Relaxed structures from a DFT study of these cases:
- tetrakis(dimethylamido)hafnium adsorbed on a full inhibitor layer of (dimethylamino)trimethylsilane (bound by SiMe3(NMe2) → SiC3H9* + C2H6N*; 1.1 per nm²) on Mo(110), with half a layer of O in threefold hollows (2×1)
- the reaction Hf(NMe2)4 → HfC6H18N3* + C2H6N* (Hf(NMe2)4 = tetrakis(dimethylamido)hafnium) at a full inhibitor layer of (dimethylamino)trimethylsilane (bound by SiMe3(NMe2) → SiC3H9* + C2H6N*; 1.1 per nm²) on Mo(110), with half a layer of O in threefold hollows (2×1)
- the reaction Hf(NMe2)4 → C8H23HfN4* + H* (by C-H scission, on the surface's metal atoms; Hf(NMe2)4 = tetrakis(dimethylamido)hafnium) at a full inhibitor layer of (dimethylamino)trimethylsilane (bound by SiMe3(NMe2) → SiC3H9* + C2H6N*; 1.1 per nm²) on Mo(110), with half a layer of O in threefold hollows (2×1)
- the reaction O-[C3H9Si]* + Hf(NMe2)4 → O-Hf(NMe2)3* + [C3H9Si]NMe2 (Hf(NMe2)4 = tetrakis(dimethylamido)hafnium) at a full inhibitor layer of (dimethylamino)trimethylsilane (bound by SiMe3(NMe2) → SiC3H9* + C2H6N*; 1.1 per nm²) on Mo(110), with half a layer of O in threefold hollows (2×1)
- tetrakis(dimethylamido)hafnium adsorbed on a full inhibitor layer of (dimethylamino)trimethylsilane (bound by SiMe3(NMe2) → SiC3H9* + C2H6N*; 1.1 per nm²), less one molecule per cell, on Mo(110), with half a layer of O in threefold hollows (2×1)

They can include metastable forms and reference structures, such as a clean host or a free molecule. Learned potentials proposed many of the starting structures, and made any amorphous part.

A slab (C18H54HfMo104N6O13Si2), relaxed in r2SCAN+rVV10 with the first 52 atoms held:
198
Lattice="13.7045 0 0 -5.4097 13.2607 0 0 0 30" pbc="T T F"
Mo 2.164 0.51 6
Mo 9.016 0.51 6
Mo -0.361 1.53 6
Mo 6.492 1.53 6
Mo 3.967 2.55 6
Mo 10.819 2.55 6
Mo 1.443 3.57 6
Mo 8.295 3.57 6
Mo -1.082 4.59 6
Mo 5.77 4.59 6
Mo 3.246 5.61 6
Mo 10.098 5.61 6
Mo 0.721 6.63 6
Mo 7.573 6.63 6
Mo -1.803 7.65 6
Mo 5.049 7.65 6
Mo 2.525 8.671 6
Mo 9.377 8.671 6
Mo 0 9.691 6
Mo 6.852 9.691 6
Mo -2.525 10.711 6
Mo 4.328 10.711 6
Mo 1.803 11.731 6
Mo 8.655 11.731 6
Mo -0.721 12.751 6
Mo 6.131 12.751 6
Mo 0 0 8.223
Mo 6.852 0 8.223
Mo 4.328 1.02 8.223
Mo 11.18 1.02 8.223
Mo 1.803 2.04 8.223
Mo 8.655 2.04 8.223
Mo -0.721 3.06 8.223
Mo 6.131 3.06 8.223
Mo 3.606 4.08 8.223
Mo 10.459 4.08 8.223
Mo 1.082 5.1 8.223
Mo 7.934 5.1 8.223
Mo -1.443 6.12 8.223
Mo 5.41 6.12 8.223
Mo 2.885 7.14 8.223
Mo 9.737 7.14 8.223
Mo 0.361 8.161 8.223
Mo 7.213 8.161 8.223
Mo -2.164 9.181 8.223
Mo 4.688 9.181 8.223
Mo 2.164 10.201 8.223
Mo 9.016 10.201 8.223
Mo -0.361 11.221 8.223
Mo 6.492 11.221 8.223
Mo -2.885 12.241 8.223
Mo 3.967 12.241 8.223
Mo 2.197 0.511 10.419
Mo -0.325 1.539 10.418
Mo 5.795 4.588 10.399
Mo 0.742 6.622 10.412
Mo -1.773 7.64 10.424
Mo 9.376 8.687 10.444
Mo 6.878 9.696 10.446
Mo 4.352 10.697 10.421
Mo 1.823 11.734 10.443
Mo 9.027 0.503 10.458
Mo 6.525 1.537 10.485
Mo 3.974 2.566 10.45
Mo 10.822 2.565 10.46
Mo 1.445 3.548 10.488
Mo 8.333 3.574 10.451
Mo -1.07 4.584 10.501
Mo 3.231 5.617 10.46
Mo 10.121 5.619 10.471
Mo 7.586 6.624 10.481
Mo 5.084 7.639 10.464
Mo 2.54 8.691 10.46
Mo 0.012 9.686 10.461
Mo -2.52 10.708 10.505
Mo 8.671 11.751 10.453
Mo -0.716 12.763 10.479
Mo 6.141 12.758 10.465
Mo 3.745 4.102 12.527
Mo 0.203 0.018 12.595
Mo 11.314 1.042 12.595
Mo 6.148 3.062 12.634
Mo 7.895 5.147 12.644
Mo 5.409 6.133 12.637
Mo 2.856 7.128 12.629
Mo 9.905 7.15 12.556
Mo 0.35 8.172 12.617
Mo 2.214 10.258 12.569
Mo 6.509 11.279 12.626
Mo 6.887 0.035 12.654
Mo 4.288 1.002 12.674
Mo 1.827 2.076 12.688
Mo 8.767 2.108 12.733
Mo -0.729 3.03 12.676
Mo -1.251 6.066 12.663
Mo -2.185 9.176 12.668
Mo 4.792 9.226 12.653
Mo -0.146 11.233 12.68
Mo -2.824 12.253 12.675
Mo 3.956 12.266 12.676
Mo 10.419 4.039 12.842
Mo 1.141 5.189 12.771
Mo 7.274 8.244 12.758
Mo 8.974 10.178 12.777
O 5.917 1.449 13.812
O 9.523 5.629 13.795
O 4.467 7.569 13.78
O -0.513 9.527 13.828
O 8.086 11.76 13.823
O 5.59 12.69 13.787
O 8.43 0.397 13.881
O 6.966 6.519 13.852
O -3.065 10.588 13.853
O -1.56 4.403 14.007
O 0.856 3.399 14.06
O -1.311 12.572 14.128
O 3.643 10.445 14.152
N 2.15 6.111 14.424
N 9.431 3.027 14.538
N 8.218 9.055 14.505
H 3.364 4.345 14.68
H 10.068 8.011 14.711
H 11.13 1.836 14.866
H 7.672 4.216 14.87
H 0.682 7.565 14.929
H 6.465 10.163 15.003
C 3.19 5.356 15.124
H 4.138 5.896 15.181
H 12.683 0.573 15.308
H -1.492 6.523 15.327
C 9.179 8.296 15.296
C 10.295 2.273 15.422
C 8.432 3.648 15.415
C 1.457 6.955 15.404
H 1.742 0.806 15.517
C 7.298 9.644 15.483
H 8.724 7.38 15.689
H 1.216 11.481 15.688
H -4.074 12.36 15.662
H 1.043 9.734 15.782
Si 3.437 10.452 15.832
Si -1.644 12.585 15.798
H 9.752 1.453 15.898
Hf -0.272 3.665 15.9
H 2.167 7.624 15.896
H -1.123 10.142 15.902
H 7.904 2.867 15.977
H 4.442 8.148 15.976
C -3.397 13.138 16.021
H 8.916 4.338 16.118
H 2.847 5.121 16.128
H 6.883 8.848 16.108
H 9.564 8.906 16.123
H 7.823 10.369 16.119
H 3.836 12.851 16.114
H 4.801 1.536 16.192
H 10.716 2.922 16.202
H 0.962 6.348 16.169
H 10.699 6.369 16.224
C 1.619 10.579 16.158
H 2.47 2.57 16.335
C -1.913 6.314 16.316
H 5.339 11.944 16.283
H 5.998 0.271 16.409
C 12.635 0.642 16.397
C 4.277 11.943 16.526
C 4.952 0.528 16.584
C -1.56 10.884 16.567
H 11.596 0.492 16.707
C 4.166 8.942 16.67
N -1.499 5.026 16.817
H -2.581 10.566 16.789
H 7.805 13.059 16.791
N -0.546 1.898 16.892
H -1.59 7.134 16.98
H 1.823 0.021 17.09
N 1.277 4.091 17.182
H 5.056 9.233 17.231
H 1.441 10.659 17.235
C 2.376 3.143 17.259
H 3.34 3.647 17.425
H 3.451 8.539 17.392
H -0.992 10.896 17.5
H 4.171 11.954 17.615
H 4.78 0.548 17.664
H 2.245 2.428 18.085
C 11.619 4.809 18.125
H 10.519 4.861 18.075
H 2.284 5.626 18.239
C -0.398 1.778 18.333
C 1.354 5.033 18.275
H 0.51 5.722 18.252
H 11.885 3.833 18.527
H 0.251 0.928 18.59
H 12.336 1.587 18.817
H 0.029 2.679 18.771
H -1.766 5.574 18.85
H 1.351 4.522 19.252

A slab (C10H30Mo104N2O13Si2), relaxed in r2SCAN+rVV10 with the first 52 atoms held:
161
Lattice="13.7045 0 0 -5.4097 13.2607 0 0 0 25" pbc="T T F"
Mo 2.164 0.51 6
Mo 9.016 0.51 6
Mo -0.361 1.53 6
Mo 6.492 1.53 6
Mo 3.967 2.55 6
Mo 10.819 2.55 6
Mo 1.443 3.57 6
Mo 8.295 3.57 6
Mo -1.082 4.59 6
Mo 5.77 4.59 6
Mo 3.246 5.61 6
Mo 10.098 5.61 6
Mo 0.721 6.63 6
Mo 7.573 6.63 6
Mo -1.803 7.65 6
Mo 5.049 7.65 6
Mo 2.525 8.671 6
Mo 9.377 8.671 6
Mo 0 9.691 6
Mo 6.852 9.691 6
Mo -2.525 10.711 6
Mo 4.328 10.711 6
Mo 1.803 11.731 6
Mo 8.655 11.731 6
Mo -0.721 12.751 6
Mo 6.131 12.751 6
Mo 0 0 8.223
Mo 6.852 0 8.223
Mo 4.328 1.02 8.223
Mo 11.18 1.02 8.223
Mo 1.803 2.04 8.223
Mo 8.655 2.04 8.223
Mo -0.721 3.06 8.223
Mo 6.131 3.06 8.223
Mo 3.606 4.08 8.223
Mo 10.459 4.08 8.223
Mo 1.082 5.1 8.223
Mo 7.934 5.1 8.223
Mo -1.443 6.12 8.223
Mo 5.41 6.12 8.223
Mo 2.885 7.14 8.223
Mo 9.737 7.14 8.223
Mo 0.361 8.161 8.223
Mo 7.213 8.161 8.223
Mo -2.164 9.181 8.223
Mo 4.688 9.181 8.223
Mo 2.164 10.201 8.223
Mo 9.016 10.201 8.223
Mo -0.361 11.221 8.223
Mo 6.492 11.221 8.223
Mo -2.885 12.241 8.223
Mo 3.967 12.241 8.223
Mo 2.19 0.505 10.409
Mo -0.33 1.544 10.422
Mo 3.977 2.574 10.445
Mo 5.796 4.587 10.41
Mo 3.249 5.615 10.449
Mo 0.736 6.634 10.392
Mo -1.771 7.651 10.422
Mo 4.351 10.696 10.436
Mo 1.826 11.73 10.446
Mo 9.028 0.51 10.477
Mo 6.526 1.537 10.486
Mo 10.827 2.564 10.462
Mo 1.449 3.558 10.456
Mo 8.332 3.57 10.464
Mo -1.08 4.589 10.483
Mo 10.114 5.626 10.461
Mo 7.576 6.62 10.493
Mo 5.09 7.637 10.471
Mo 2.54 8.676 10.484
Mo 9.373 8.681 10.457
Mo 0.008 9.691 10.462
Mo 6.874 9.688 10.452
Mo -2.521 10.705 10.505
Mo 8.667 11.746 10.452
Mo -0.714 12.763 10.472
Mo 6.139 12.753 10.474
Mo 3.719 4.097 12.541
Mo 0.205 0.017 12.597
Mo 11.323 1.036 12.603
Mo 1.843 2.029 12.647
Mo 6.136 3.061 12.646
Mo 1.185 5.167 12.645
Mo -1.275 6.125 12.622
Mo 2.828 7.142 12.583
Mo 9.903 7.134 12.572
Mo 2.189 10.255 12.588
Mo 6.513 11.262 12.64
Mo 6.894 0.035 12.66
Mo 4.302 0.997 12.655
Mo -0.705 3.06 12.685
Mo 7.875 5.13 12.662
Mo 5.37 6.104 12.672
Mo 0.363 8.166 12.652
Mo -2.165 9.18 12.671
Mo 4.795 9.214 12.677
Mo -0.162 11.255 12.675
Mo -2.829 12.244 12.669
Mo 3.958 12.242 12.693
Mo 8.804 2.07 12.755
Mo 10.428 4.061 12.788
Mo 7.258 8.222 12.773
Mo 8.975 10.161 12.783
O 5.929 1.445 13.809
O 1.115 3.508 13.792
O -1.559 4.525 13.834
O 9.505 5.596 13.8
O 4.39 7.523 13.798
O -0.477 9.545 13.837
O -3.063 10.581 13.85
O 8.098 11.755 13.826
O 5.602 12.677 13.792
O 8.429 0.377 13.901
O 6.947 6.509 13.868
O 3.624 10.465 14.147
O -1.354 12.642 14.133
N 9.699 2.915 14.517
N 8.226 9.026 14.512
H 11.569 1.886 14.71
H 10.084 7.981 14.715
H 7.902 3.968 14.985
H 6.485 10.152 15.016
C 10.716 2.239 15.318
C 9.191 8.261 15.299
C 8.716 3.432 15.479
C 7.307 9.615 15.494
H 2.189 1.472 15.624
H 1.087 11.331 15.564
H -4.1 13.19 15.647
H 8.741 7.342 15.689
H 10.3 1.374 15.842
H 1.069 9.59 15.834
Si 3.391 10.464 15.835
Si -1.645 12.793 15.808
H 4.392 8.172 15.907
H 8.273 2.597 16.037
H 11.158 2.937 16.039
C 2.17 0.467 16.056
H 6.873 8.817 16.106
H 9.575 8.868 16.127
H 7.838 10.323 16.141
H -1.19 10.36 16.08
C 1.559 10.521 16.126
H 3.692 12.879 16.141
H 9.195 4.125 16.18
H 6.15 0.158 16.264
H 5.094 1.561 16.285
H 5.249 12.06 16.286
H -2.855 10.771 16.468
C 4.188 11.989 16.533
C 5.161 0.508 16.564
C 4.088 8.927 16.632
C -1.821 11.103 16.566
H 2.003 0.581 17.133
H 1.355 10.691 17.187
H 3.32 8.48 17.268
H 4.943 9.166 17.267
H -1.564 11.139 17.628
H 4.084 11.979 17.622
H 5.089 0.435 17.653

A slab (C18H54HfMo104N6O13Si2), relaxed in r2SCAN+rVV10 with the first 52 atoms held:
198
Lattice="13.7045 0 0 -5.4097 13.2607 0 0 0 30" pbc="T T F"
Mo 2.164 0.51 6
Mo 9.016 0.51 6
Mo -0.361 1.53 6
Mo 6.492 1.53 6
Mo 3.967 2.55 6
Mo 10.819 2.55 6
Mo 1.443 3.57 6
Mo 8.295 3.57 6
Mo -1.082 4.59 6
Mo 5.77 4.59 6
Mo 3.246 5.61 6
Mo 10.098 5.61 6
Mo 0.721 6.63 6
Mo 7.573 6.63 6
Mo -1.803 7.65 6
Mo 5.049 7.65 6
Mo 2.525 8.671 6
Mo 9.377 8.671 6
Mo 0 9.691 6
Mo 6.852 9.691 6
Mo -2.525 10.711 6
Mo 4.328 10.711 6
Mo 1.803 11.731 6
Mo 8.655 11.731 6
Mo -0.721 12.751 6
Mo 6.131 12.751 6
Mo 0 0 8.223
Mo 6.852 0 8.223
Mo 4.328 1.02 8.223
Mo 11.18 1.02 8.223
Mo 1.803 2.04 8.223
Mo 8.655 2.04 8.223
Mo -0.721 3.06 8.223
Mo 6.131 3.06 8.223
Mo 3.606 4.08 8.223
Mo 10.459 4.08 8.223
Mo 1.082 5.1 8.223
Mo 7.934 5.1 8.223
Mo -1.443 6.12 8.223
Mo 5.41 6.12 8.223
Mo 2.885 7.14 8.223
Mo 9.737 7.14 8.223
Mo 0.361 8.161 8.223
Mo 7.213 8.161 8.223
Mo -2.164 9.181 8.223
Mo 4.688 9.181 8.223
Mo 2.164 10.201 8.223
Mo 9.016 10.201 8.223
Mo -0.361 11.221 8.223
Mo 6.492 11.221 8.223
Mo -2.885 12.241 8.223
Mo 3.967 12.241 8.223
Mo 8.337 3.562 10.439
Mo 5.791 4.586 10.385
Mo 3.269 5.611 10.411
Mo 0.746 6.651 10.405
Mo -1.776 7.659 10.399
Mo 9.382 8.678 10.431
Mo 6.886 9.691 10.45
Mo 4.364 10.702 10.411
Mo 1.825 11.726 10.432
Mo -0.705 12.75 10.433
Mo 2.156 0.508 10.478
Mo 9.024 0.484 10.478
Mo -0.33 1.537 10.473
Mo 6.519 1.521 10.475
Mo 3.964 2.55 10.463
Mo 10.812 2.554 10.47
Mo 1.455 3.571 10.47
Mo -1.082 4.592 10.474
Mo 10.119 5.612 10.454
Mo 7.578 6.624 10.471
Mo 5.076 7.646 10.47
Mo 2.532 8.674 10.482
Mo 0.009 9.693 10.477
Mo -2.547 10.719 10.494
Mo 8.657 11.75 10.499
Mo 6.161 12.751 10.502
Mo 9.896 7.136 12.549
Mo 11.299 1.016 12.609
Mo 6.24 3.071 12.579
Mo 3.792 4.085 12.559
Mo 7.895 5.12 12.614
Mo 1.229 5.168 12.59
Mo -1.3 6.139 12.604
Mo -2.18 9.202 12.634
Mo 4.811 9.196 12.613
Mo 2.332 10.225 12.607
Mo -0.207 11.26 12.624
Mo 6.84 0.015 12.681
Mo 4.312 1.076 12.704
Mo -0.738 3.108 12.683
Mo 5.352 6.111 12.652
Mo 2.837 7.194 12.665
Mo 7.339 8.143 12.727
Mo 0.323 8.189 12.66
Mo 6.483 11.225 12.685
Mo 3.928 12.227 12.681
Mo -2.772 12.254 12.658
Mo 1.82 2.065 12.757
Mo 8.719 2.105 12.766
Mo 10.386 3.998 12.83
Mo 8.94 10.159 12.813
Mo 0.103 0.172 12.889
O 5.965 1.48 13.825
O 0.924 3.627 13.788
O -1.617 4.599 13.825
O 9.514 5.593 13.767
O 6.953 6.448 13.835
O 4.48 7.576 13.804
O -0.58 9.623 13.8
O -3.07 10.597 13.825
H -1.285 12.653 13.766
O 8.431 0.352 13.862
O 5.565 12.653 13.861
O 7.993 11.593 14.04
O 3.416 2.613 14.14
O 1.835 8.565 14.098
N 8.378 8.77 14.474
N 9.389 2.952 14.61
H 10.358 7.945 14.621
C 1.104 0.622 14.8
H 12.312 2.557 14.807
H 10.685 1.317 15.044
H 7.912 4.478 14.956
H 6.463 9.518 15.041
N -0.289 0.747 15.067
H 1.678 1.488 15.123
C 9.436 8.091 15.217
H -3.825 12.976 15.175
H 5.924 4.068 15.265
C 10.004 2.005 15.538
C -0.676 2.094 15.496
C 8.478 3.71 15.476
C 7.308 8.964 15.455
H 3.71 10.557 15.516
H 3.939 12.312 15.533
H 0.171 2.76 15.581
H 4.631 5.203 15.635
H 0.214 6.25 15.589
H 9.107 7.109 15.568
H -0.919 7.614 15.604
Si 1.441 8.433 15.749
Si 3.788 2.875 15.782
H 6.942 7.99 15.804
H 1.369 10.924 15.794
H -3.539 11.045 15.776
H 7.767 3.022 15.948
C 5.056 4.23 15.899
H 9.228 1.391 16.008
C 0.025 7.242 16.009
H 9.746 8.706 16.066
C 4.074 11.409 16.123
Hf 7.184 12.242 16.148
H 5.381 1.012 16.16
H 1.754 4.257 16.182
H 3.868 8.095 16.173
H 3.715 0.447 16.277
H 10.545 2.536 16.326
H 9.049 4.217 16.265
H 7.701 9.523 16.314
H -0.144 10.213 16.338
H 12.502 2.033 16.442
H 2.949 6.616 16.4
C 0.942 10.113 16.39
C 4.385 1.276 16.52
N 5.44 11.231 16.534
C 2.938 7.696 16.575
C 2.319 3.51 16.743
H 5.41 4.296 16.935
C -3.63 11.138 16.857
H 3.403 11.476 16.993
H 1.631 2.736 17.083
H -0.105 7.117 17.091
H -2.914 11.901 17.207
H 5.125 9.296 17.343
H -3.288 10.186 17.293
N 8.723 11.452 17.275
H 1.26 10.255 17.426
H 4.416 1.366 17.61
H 2.721 3.998 17.638
C 5.498 10.286 17.637
N 12.15 0.238 17.742
H 2.915 7.862 17.655
H 0.451 0.861 17.911
H 6.515 10.149 18.004
H 4.687 13.129 17.978
C 13.191 0.994 18.41
H -0.731 2.075 18.446
C 10.909 0.403 18.466
H 10.619 1.464 18.543
H 4.883 10.627 18.485
C 8.644 11.273 18.715
H 8.776 10.213 18.989
H 7.686 11.611 19.108
H -4.265 11.833 19.228
H 10.994 0.032 19.502
H 13.311 0.669 19.454

A slab (C18H54HfMo104N6O13Si2), relaxed in r2SCAN+rVV10 with the first 52 atoms held:
198
Lattice="13.7045 0 0 -5.4097 13.2607 0 0 0 30" pbc="T T F"
Mo 2.164 0.51 6
Mo 9.016 0.51 6
Mo -0.361 1.53 6
Mo 6.492 1.53 6
Mo 3.967 2.55 6
Mo 10.819 2.55 6
Mo 1.443 3.57 6
Mo 8.295 3.57 6
Mo -1.082 4.59 6
Mo 5.77 4.59 6
Mo 3.246 5.61 6
Mo 10.098 5.61 6
Mo 0.721 6.63 6
Mo 7.573 6.63 6
Mo -1.803 7.65 6
Mo 5.049 7.65 6
Mo 2.525 8.671 6
Mo 9.377 8.671 6
Mo 0 9.691 6
Mo 6.852 9.691 6
Mo -2.525 10.711 6
Mo 4.328 10.711 6
Mo 1.803 11.731 6
Mo 8.655 11.731 6
Mo -0.721 12.751 6
Mo 6.131 12.751 6
Mo 0 0 8.223
Mo 6.852 0 8.223
Mo 4.328 1.02 8.223
Mo 11.18 1.02 8.223
Mo 1.803 2.04 8.223
Mo 8.655 2.04 8.223
Mo -0.721 3.06 8.223
Mo 6.131 3.06 8.223
Mo 3.606 4.08 8.223
Mo 10.459 4.08 8.223
Mo 1.082 5.1 8.223
Mo 7.934 5.1 8.223
Mo -1.443 6.12 8.223
Mo 5.41 6.12 8.223
Mo 2.885 7.14 8.223
Mo 9.737 7.14 8.223
Mo 0.361 8.161 8.223
Mo 7.213 8.161 8.223
Mo -2.164 9.181 8.223
Mo 4.688 9.181 8.223
Mo 2.164 10.201 8.223
Mo 9.016 10.201 8.223
Mo -0.361 11.221 8.223
Mo 6.492 11.221 8.223
Mo -2.885 12.241 8.223
Mo 3.967 12.241 8.223
Mo 8.335 3.562 10.432
Mo 5.793 4.585 10.385
Mo 3.264 5.613 10.407
Mo 10.12 5.618 10.449
Mo 0.746 6.648 10.42
Mo -1.771 7.656 10.413
Mo 9.385 8.677 10.434
Mo 6.886 9.693 10.445
Mo 4.361 10.704 10.408
Mo 1.821 11.731 10.425
Mo -0.705 12.749 10.438
Mo 2.156 0.506 10.48
Mo 9.022 0.492 10.478
Mo -0.323 1.532 10.471
Mo 6.517 1.524 10.478
Mo 3.964 2.547 10.462
Mo 10.817 2.556 10.455
Mo 1.455 3.572 10.473
Mo -1.075 4.592 10.481
Mo 7.578 6.622 10.462
Mo 5.075 7.647 10.465
Mo 2.529 8.674 10.484
Mo 0.009 9.691 10.484
Mo -2.544 10.717 10.5
Mo 8.66 11.751 10.509
Mo 6.163 12.752 10.487
Mo 3.791 4.095 12.547
Mo 11.311 1.04 12.6
Mo 6.259 3.07 12.584
Mo 7.892 5.123 12.613
Mo 1.232 5.154 12.613
Mo -1.295 6.134 12.628
Mo 5.351 6.112 12.646
Mo 9.896 7.137 12.553
Mo 4.816 9.207 12.606
Mo 2.327 10.233 12.604
Mo -0.205 11.259 12.625
Mo 6.844 0.021 12.69
Mo 4.322 1.091 12.703
Mo -0.732 3.113 12.673
Mo 2.836 7.191 12.667
Mo 7.322 8.145 12.713
Mo 0.325 8.19 12.688
Mo -2.184 9.203 12.655
Mo 6.485 11.236 12.675
Mo 3.915 12.239 12.666
Mo -2.776 12.265 12.67
Mo 1.816 2.082 12.76
Mo 8.739 2.096 12.754
Mo 10.4 4.041 12.778
Mo 8.936 10.147 12.809
Mo 0.108 0.152 12.911
O 5.965 1.476 13.837
O 0.891 3.595 13.824
O -1.619 4.55 13.836
O 9.502 5.594 13.771
O 6.952 6.446 13.833
O 4.486 7.582 13.793
O -0.576 9.633 13.817
O -3.089 10.59 13.829
H -1.28 12.651 13.764
O 5.548 12.674 13.779
O 8.449 0.367 13.874
O 8.022 11.574 14.022
O 3.429 2.669 14.128
O 1.888 8.61 14.084
N 9.558 2.965 14.517
N 8.275 8.813 14.48
H 10.22 7.926 14.646
C 1.302 0.509 14.728
H 11.306 1.792 14.737
H 1.884 1.376 15.041
H 7.945 4.272 14.995
H -3.531 12.876 15.031
H 6.463 9.78 15.058
N -0.044 0.559 15.202
C 9.302 8.106 15.238
C 10.469 2.185 15.328
H -0.408 2.669 15.379
H 6.112 3.683 15.401
C 7.177 9.04 15.428
C 8.645 3.593 15.474
H 5.11 5.139 15.496
H 8.94 7.137 15.597
H 6.633 8.103 15.606
H 5.042 12.133 15.628
H 9.963 1.334 15.802
Si 3.749 3.054 15.757
Si 1.705 8.648 15.775
H 2.164 11.091 15.824
C 5.254 4.132 15.895
H 2.295 5 15.867
H 0.37 6.549 15.857
H -0.683 7.972 15.86
H -2.318 11.626 15.879
C -0.323 1.767 15.988
H 8.075 2.818 16.001
H 0.433 10.756 15.959
H 10.918 2.825 16.094
H 9.625 8.739 16.066
H 4.964 0.975 16.196
H 9.213 4.177 16.208
C 0.259 7.568 16.239
H 4.147 8.513 16.24
H 3.409 6.921 16.283
C 1.424 10.42 16.271
H 7.57 9.377 16.393
H -2.164 9.95 16.36
H 4.557 10.595 16.355
Hf 8.099 12.022 16.431
H 12.462 1.626 16.546
H 1.38 3.631 16.464
C 2.366 4.082 16.458
C 3.255 7.968 16.55
C 4.984 11.589 16.567
H 3.273 0.755 16.663
C 4.1 1.463 16.657
H 0.469 1.911 16.723
C -2.559 10.927 16.677
H 5.505 4.23 16.958
N -3.981 10.864 16.955
N 6.277 11.5 17.21
H 4.259 12.107 17.215
H 0.186 7.504 17.329
H 1.498 10.525 17.358
H 2.633 4.365 17.481
H 3.172 8.034 17.639
H -1.994 11.226 17.576
H 4.35 1.681 17.699
H -3.648 9.106 18.089
C 9.533 10.072 18.162
N -5.297 13.12 18.165
H 8.481 9.846 18.343
H -3.218 12.84 18.308
H 11.805 0.4 18.462
H 5.902 9.831 18.473
C 6.125 10.91 18.526
H 1.659 1.235 18.639
C 1.395 0.169 18.757
H 12.968 1.694 18.822
C 12.795 0.605 18.871
H -3.78 10.587 19.052
H 7.022 11.053 19.129
H 5.289 11.38 19.066
H -4.018 13.235 19.842
H 12.786 0.342 19.94
